| Compound | Space group | Theory | Bulk modulus [GPa] |
|---|---|---|---|
| Nb2MoWPt2Al10 | Fmm2 | PET-OMat-S (machine-learned potential) | 146 |